DFT results

bare Co(0001), surface Co atom (bonded to 9 Co, and to Ti of the adsorbate; 0.1 Å below the adsorbate-free surface's top heavy atom) beside the adsorbed product of the step TiCl4 → TiCl3* + Cl*, coverage 1.19 per nm² by r²SCAN ΔSCF on r²SCAN+rVV10 geometries (remark: its lab check passed, but had no case like this; the product may have lower forms; about the mean of a spin-split line) → E$_B$(Co 2p3/2) − E$_B$(substrate Co 2p3/2) 0.17 eV, Co 2p3/2 BE shift from the substrate line (initial-state part only) -0.08 eV, core-hole screening contribution to the Co 2p3/2 BE shift relative to the substrate signal 0.25 eV